When Si: the Si(001) surface with 1 B, 2 Cl and 3 Si added, structure dccd82 is calculated with PBEsol, the energy referenced to the starting point is -0.14 eV.
When HfO2: the (−111) surface of monoclinic HfO2 with 4 H added and 1 O removed, structure b19e5a is calculated with PBEsol, the energy referenced to the starting point is -1.62 eV.
We ran PBEsol on Ge: the Ge(001) surface with 1 Cl, 1 Ge, 1 S and 2 H added, structure 1aef83 and found that its energy referenced to the starting point is -2.15 eV.
We ran PBEsol on SiO2: α-quartz with 1 O and 1 H added, in charge state +1, structure f59cdb and found that its energy referenced to the starting point is 0.23 eV.
We ran PBEsol on SiC: 4H-SiC with 2 N and 1 H added, and 3 C removed, in charge state +1, structure 9d64c2 and found that its energy referenced to the starting point is -2.30 eV.
When Ru: the Ru(0001) surface with 2 C and 2 O added, structure 4fc74c is calculated with PBEsol, the energy referenced to the starting point is -0.58 eV.
We ran PBEsol on GaN: GaN with 1 C and 3 F added, in charge state −1, structure 75c2be and found that its energy referenced to the starting point is -2.36 eV.
When MoS2: monolayer MoS2 with 1 Cl and 1 H added, and 1 S removed, structure 6065c4 is calculated with PBEsol, the energy referenced to the starting point is -0.39 eV.